compound & symmetry & theory & result \\
\hline
W2Mn4GeSi & P4/mmm & r²SCAN & density of states within about 0.4 eV of the Fermi level 0.395 states/eV per atom \\
Sr2NiSbO6 & Fm-3m & GGA-PBEsol & density of states within about 0.4 eV of the Fermi level 0.233 states/eV per atom; shear modulus (Hill average) 95.35 GPa; Young's modulus (Hill average) 239.3 GPa; elastic constant C11 302.2 GPa; elastic constant C12 93.31 GPa; elastic constant C44 89.73 GPa \\